First-principles data

Q: What does BEEF-vdW on rev-vdW-DF2 geometries give for an ordered monolayer of the phosphonic acid C12H24F3O3P (R-PO(OH)2 → RPO3H* + ½ H2, R = 12,12,12-trifluorododecyl) on bare Ni(111) (remark: this kind of calculation missed its lab check)?
A: The packing density with the lowest energy per molecule among 3.21, 3.85 and 4.81 is 3.21 molecules/nm².

Task: estimate the PBEsol ΔSCF on r²SCAN+rVV10 geometries result for a Ti atom (in C9H21O3Ti; bonded to 3 O, and to 2 O of the surface) of the adsorbed product of the step O-H* + Ti(OiPr)4 → O-Ti(OiPr)3* + iPrOH on amorphous HfO2 bearing 6.7 OH groups per square nanometer (surface coverage 0.84 nm⁻²) (remark: not checked against measurements; one small patch, and a learned potential made the glass; the product may have lower forms; less sure for a transition metal in a compound).
Answer: core-level Ti 2p3/2 binding-energy shift (relative to Ti bonded to 4 O in gaseous Ti(OiPr)4) -0.61 eV

Q: What does rev-vdW-DF2//r²SCAN+rVV10 give for the reaction Si2H6(g) → SiH3* + SiH3* (dissociative adsorption) at two neighbouring top atoms (bare C and bare C) on otherwise H-terminated 4H-SiC(000-1) (lateral cell area of 0.98 nm²) (remark: not checked against measurements)?
A: The pre-reaction adsorption energy, negative when bound is -0.38 eV and the reaction energy from separated reactants to product is -4.47 eV.

Task: estimate the TASK on r²SCAN+rVV10 geometries result for 2H-stacked MoS2 (P63/mmc) in which fluorine substitutes for 1% of the sulfur atoms (impurity density 3.7×10²⁰ cm⁻³) (bulk vdW solid, neutral dopant array, undoped-host lattice parameters from r2SCAN+rVV10, site point group m, SOC off) (remark: not checked against measurements; the band edge that is followed isn't the host's outermost in this method).
Answer: calculated Eg (undoped host) 1.226 eV

Q: What does ωB97M-V/SMD//B3LYP-D4 give for the third transition state in the aqueous cleavage of the Si-Si bond of Si(OH)3-SiH2PH2 (a cluster model of phosphorus-doped silicon) by HF (3 further explicit waters, etchant at 1 mol/L, associative path; at this point: H transfer)?
A: The IAO partial charge of the central Si is 2.00 e and the IAO charge on the leaving Si is -0.05 e.

Q: What does PBEsol on HSE06 geometries give for the N_O-Mg_Al associate in alpha-Al2O3 (charge +3, spin 1/2, about C1 symmetry, nucleus: N with 2 O at 1.34 to 1.35 Å and 1 Mg at 2.11 Å, part of the defect and with the most spin)?
A: The isotropic hyperfine parameter A_iso of ¹⁴N is 24.3 MHz, the axial part b of the ¹⁴N hyperfine interaction (A∥ = a_iso + 2b) is 35.2 MHz, the quadrupolar coupling constant CQ for nitrogen-14 is 4.81 MHz and the integrated spin magnetization in the atom's Voronoi volume is 0.580 electrons.

Q: What does DFT-LDA give for AlN in the NaCl (B1) structure containing 8.33% magnesium and 8.33% germanium on the metal sites (unstressed, disorder represented by a single Al40Mg4Ge4N48 quasirandom cell) (remark: the same calculation in HSE06 missed its lab check)?
A: The calculated band-gap energy (counting any defect levels) is 2.81 eV.

Task: estimate the PBEsol on HSE06 geometries result for Pd on Ge's site in rutile GeO2 (P42/mnm) (charge -1, spin 1/2, about C2h symmetry, nucleus: Ge with 6 O at 1.87 to 1.92 Å, 3.42 Å from the atom with the most spin, mean of 2 alike) (remark: the isotropic part lacks core polarization).
Answer: isotropic hyperfine coupling A_iso of the ⁷³Ge nucleus -3.60 MHz and anisotropic ⁷³Ge hyperfine coupling constant b (A∥ = a + 2b) -0.08 MHz

Task: estimate the DFT (PBEsol) result for a supported Re_6 cluster on a single layer of WS2 (lowest-energy structure found, unreacted with the surface) (remark: the same calculation in r2SCAN+rVV10 missed its lab check).
Answer: energy per atom relative to the bulk metal 3.24 eV and energy released per atom on forming the adsorbed cluster from free gas-phase atoms (positive if exothermic) 5.55 eV

Task: estimate the ωB97M-V//ωB97X-D3(BJ) result for the gas-phase dissociation Pt(CO)2(NCMe)⁺ (rearranged) → Pt(CO)2 + MeCN⁺ (NCMe: acetonitrile) (remark: not checked against measurements).
Answer: D(0 K) 5.13 eV

Task: estimate the HISS result for H interstitial in low-density amorphous InGaZnO4 (5.24 g/cm³) (model 8 (168 atoms/cell)) (remark: a learned potential made the glass; the activation energy is too high, to judge by measurements).
Answer: percolation threshold energy for long-range hopping above the most stable site, charge state +1 1.63 eV

Q: What does ωB97X-D3(BJ) give for the transition state of the gas-phase protolysis Mo(CH2CHCH2)4 + HI → Mo(CH2CHCH2)3I + CH3CHCH2 (singlet path, step 2 of 2)?
A: The magnitude of the imaginary vibrational frequency is 68 cm^-1, the H–I bond length for the shorter additional bond between the two reactants is 2.63 Å, the Mayer BO (H-I, shorter additional reactant–reactant bond) is 0.14, the r(H-I) for the longer additional inter-reactant bond is 2.69 Å, the H-I Mayer bond index for the longer of the additional bonds between the reactant fragments is 0.13 and the total Hirshfeld charge of the reactant 1 fragment is 0.58 e.

Task: estimate the ωB97X-D3(BJ) result for the transition state of the gas-phase oxidative addition TaHCp2 + GeH4 → TaH2(GeH3)Cp2 (S = 1 pathway, step 1 of 2).
Answer: magnitude of the imaginary vibrational frequency 251 cm^-1, total Hirshfeld charge of the reactant 1 fragment -0.02 e and excess of spin-up over spin-down electrons on the first reactant's atoms 1.82

Task: estimate the G0W0@ωB97X-D3(BJ)//ωB97X-D3(BJ) result for gaseous InCl(NMe2)2 (name: chlorobis(dimethylamido)indium) (remark: not checked against measurements).
Answer: vertical ionization energy from occupied level 14 (counted from the HOMO, degenerate levels as one) 19.9 eV, vertical ionization energy from occupied level 15 (counted from the HOMO, degenerate levels as one) 22.8 eV, vertical ionization energy from occupied level 16 (counted from the HOMO, degenerate levels as one) 23.6 eV, vertical ionization energy from occupied level 17 (counted from the HOMO, degenerate levels as one) 24.7 eV, vertical ionization energy from occupied level 18 (counted from the HOMO, degenerate levels as one) 25.1 eV and vertical ionization energy from occupied level 19 (counted from the HOMO, degenerate levels as one) 27.5 eV

Q: What does r²SCAN+rVV10//rev-vdW-DF2 give for the reaction Ru(CH2CHCHCH2)(PhEt)* → Ru(PhEt)* + CH2CHCHCH2* on Ru(0001) precovered with 5.0 O per nm² (1.59 nm² cell, PhEt: ethylbenzene) (remark: the same calculation in rev-vdW-DF2 missed its lab check on clean surfaces' barriers; the barrier may be far too high, as the path may not begin at the reactant's lowest pose; DFT didn't follow the whole path)?
A: The transition-state energy relative to the gas-phase reactant is -1.85 eV and the coverage-induced shift of the transition-state energy from its clean-surface value, both relative to the gas phase is 1.60 eV.

Task: estimate the LAK with a full core hole on r²SCAN geometries result for an O atom (of a hydroxyl; neighbours Ga at 1.98 Å (which has 4 O), Zn at 2.05 Å (4 O), In at 2.23 Å (6 O); H at 1.023 Å; 1.02 Å from the defect) at interstitial H (charge +1; as a hydroxyl; nearest metals Zn at 2.4 Å, Ga at 2.5 Å, In at 2.6 Å, In at 2.8 Å and In at 2.9 Å) in amorphous In-Ga-Zn oxide (In:Ga:Zn = 4:1:1) (remark: such values missed their lab check; a learned potential made the glass).
Answer: oxygen K-edge absorption threshold shift ΔE relative to the same atom in the absence of the defect 1.95 eV and O K-edge XANES centroid shift (same atom, with defect minus without) 1.24 eV

Q: What does HSE06 on r²SCAN geometries give for a Zn atom (bonded to 4 O; 3.62 Å from the defect) at an O vacancy (charge 0; the missing O was bonded to 2 Ga and 2 Zn; nearest metals Ga at 1.2 Å, Ga at 1.6 Å, Zn at 2.4 Å, Zn at 2.4 Å and Zn at 3.4 Å) in amorphous ternary oxide containing gallium and zinc in a mole ratio of 1 to 1 (remark: such values missed their lab check; a learned potential made the glass; the sign means little, as η is near 1)?
A: The ⁶⁷Zn quadrupole coupling C_Q (eQV_zz/h) is 12.7 MHz.

Q: What does r²SCAN+rVV10 give for a Si dangling bond (backed by three C) near the interface of nitrided SiO2 on the polar faces of 4H-SiC (0.7 Å into the 4H-SiC from interface 1, the Si face, (0001), of 4H-SiC against nitrided SiO2, total charge 0, reaction: Si-H + HCl → Si-Cl + H2) (remark: one path at one site in one model; the products have a lower arrangement; not checked against measurements)?
A: The activation energy for the reverse reaction, Ea,r is 1.18 eV and the energy of the final state relative to the initial state is -0.10 eV.

Task: estimate the r²SCAN+rVV10 result for the reaction NMe2* + H* → HNMe2 (ligand's removal by adsorbed hydrogen; following HNMe2 → NMe2* + H*) on bare Ta(110) (1.23 nm² cell).
Answer: E_ZPE(TS) − E_ZPE(initial state) -0.03 eV and ΔZPE of reaction (to separated products) 0.14 eV

Task: estimate the r²SCAN on r²SCAN+rVV10 geometries result for a C atom (bonded to 3 H and B; one of 3 alike) of intact adsorbed BMe3 on Ir(111)-(2×2) with 0.25 ML of O in fcc sites (surface coverage 0.98 nm⁻²).
Answer: ground-state Bader charge of C -0.59 e, C Bader charge (core-hole state, incl. hole charge) -1.33 e and Bader electrons gained by the adsorbate upon core-hole creation (overestimates the charge transfer) 0.27

Task: estimate the r²SCAN-D4/SMD//B3LYP-D4 result for the oxidation of the Al–As bond in the AlAs cluster model AlCl2(H2O)-AsH2 by H2O2 in aqueous solution (with 3 extra water molecules treated explicitly, 1 mol L⁻¹ etchant, oxidation via a multistep mechanism) (remark: this method missed its lab check; includes the metal's uptake of water; the metal may hold too few waters).
Answer: reactant-complex free energy at 25 °C, referenced to the free reactants -6.5 kJ mol⁻¹, Gibbs free energy change from the isolated reactants to the first transition state, which involves hydrogen transfer, at 25 °C 19.1 kJ mol⁻¹, Gibbs energy of the first intermediate relative to the separated reactants, with the bond whole and no new group other than water on the metal, 25 °C -57.3 kJ mol⁻¹, Gibbs free energy of TS2 (Al–O bond formation) relative to the separated reactants at 25 °C -21.0 kJ mol⁻¹, Gibbs free energy of the second intermediate (bond intact, new non-water ligand on the metal) relative to the separated reactants at 25 °C -45.1 kJ mol⁻¹ and Gibbs energy ΔG of transition state 3 (involving 2 hydrogen transfers) at 25 °C referenced to the reactants at infinite separation -25.1 kJ mol⁻¹

Q: What does PBEsol on r²SCAN geometries give for Ni-for-W substitution in amorphous Ni55W45 (arithmetic mean over sites) (remark: not checked against measurements; a learned potential made the glass; only 1 site gave a value)?
A: The substitutional formation energy referenced to bulk Ni and bulk W is 0.25 eV.

Task: estimate the rev-vdW-DF2//r²SCAN+rVV10 result for a neutral Ga atom on Al's site in H-covered AlN(000-1) (H on three top atoms in four, 1.00 nm² cell) (remark: r2SCAN+rVV10 missed its lab check).
Answer: segregation energy from the sixth atomic layer to the second atomic layer, negative if favourable -0.07 eV and E_seg, 6th → 4th layer (negative if favorable) -0.01 eV

Task: estimate the DFT (PBEsol) result for S grain-boundary diffusion in the Σ = 11 (332)[1-10] symmetric tilt GB of FCC Cu (remark: the same calculation in r2SCAN missed its lab check).
Answer: Q ∥ [1-10] (incl. any defect formation) 0.65 eV, Q ∥ [11-3] (incl. any defect formation) 1.41 eV, activation energy difference relative to bulk diffusion, along the easiest direction -0.96 eV and activation energy in the easiest direction minus the bulk value, plus the segregation energy -1.59 eV